First-principles data

## N on O's site near the interface of Al2O3 on Al0.25Ga0.75N(0001), 1.1 Å into the amorphous Al2O3 from interface 2, the N face, (000-1), of Al0.25Ga0.75N against Al2O3, at a site bonded to 3 Al
HSE06 hybrid DFT results
remark: one site in one model; this method missed its lab check
Franck–Condon (vertical) charge transition level, 0 → -1, above the Al$_{0.25}$Ga$_{0.75}$N valence band edge: 3.15 eV
lattice relaxation energy following the vertical 0 → -1 transition: 0.99 eV
Franck–Condon (vertical) charge transition level, -1 → 0, above the Al$_{0.25}$Ga$_{0.75}$N valence band edge: 1.20 eV
lattice relaxation energy following the vertical -1 → 0 transition: 0.95 eV
ΔQ (0/-1): 1.4 amu^½ Å